According to rev-vdW-DF2, the CH₃C(CH₂)(CH₃)N adsorbate on a tetragonal MoSi₂(112) slab with Si termination and a pre-existing Si adlayer of 16.9 atoms/nm² (1.24 nm² cell) (remark: this method missed its lab check on clean surfaces; the surface itself rearranges; the layer rearranges into a lower form than its reference) has a formation energy (against CH4(g), NH3(g) and H2(g)) of 1.50 eV and a change in adsorption energy from the clean surface (positive if weaker) of -0.32 eV.
At the RPBE//rev-vdW-DF2 level, CH2CCC adsorbed on Ru(10-15) (remark: the same calculation in rev-vdW-DF2 missed its lab check) shows a formation energy (against CH4(g) and H2(g)) of 5.25 eV.
According to RPBE//rev-vdW-DF2, HCO adsorbed on Ir(111) with a precoverage of 5.8 CH nm⁻² (1.03 nm² cell) (remark: the same calculation in rev-vdW-DF2 missed its lab check on clean surfaces) has a formation energy (against CH4(g), H2O(g) and H2(g)) of 2.22 eV and a change in adsorption energy from the clean surface (positive if weaker) of 0.44 eV.
According to RPBE//rev-vdW-DF2, the Al(CH₃CH(CH₂)CH₃)Br adspecies on (110)-oriented, aluminum-terminated Al₃Ti (remark: the same calculation in rev-vdW-DF2 missed its lab check) has a formation energy (against Al(s), HBr(g), CH4(g) and H2(g)) of 1.44 eV.